Simulation summary

Q: What does HSE06 on r²SCAN geometries give for a periodically ordered alloy containing 1 Ga_Si per 16 Si lattice sites in silicon in Fd3̄m (electrically neutral F4̄3m cell of Si₁₅Ga, shear loading along [112̄] on (111), fully relaxed apart from the imposed shear) (remark: on a coarse k-mesh that may miss the band edges)?
A: The Eg at the highest stress reached in r2SCAN (highest filled to lowest empty state, 0 if the impurity supplies carriers) is 0.00 eV.

Task: estimate the r²SCAN result for the (111) twin boundary in the monoclinic phase of HfO₂ (remark: from thin grains and few k-points, so it can be tenths of an eV off; the two grains' band edges are offset, which narrows the gap).
Answer: computed Eg 4.28 eV